Simulation summary

compound, space group, theory, result
Nb2Fe, "P4_2/mnm, tetragonal", DFT (r2SCAN), largest local moment 2.63 Bohr magnetons; μ_0M 0.00 T; magnitude of the spin polarisation of the Fermi-level density of states 0.00 %; magnetic energy difference ΔE = E_other − E_FM (lowest-energy other order) -42.7 meV per magnetic atom
Y2ZrN2S2, "Pnma, orthorhombic", r2SCAN+rVV10, E_f -2.18 eV per atom